Calculated properties

Compound & Case & Theory & Q$_{Bader}$(Sn), mean [e] & Q$_{Bader}$(Hf), mean [e] & Q$_{Bader}$(O), mean [e] \\
\hline
HfO$_2$:Sn (Pca2₁, Sn on 6.25% of cation sites) & (001) thin film under 0% biaxial strain, one quasirandom Hf$_{30}$Sn$_2$O$_{64}$ supercell & r2SCAN+rVV10 & 2.60 & 2.73 & -1.36 \\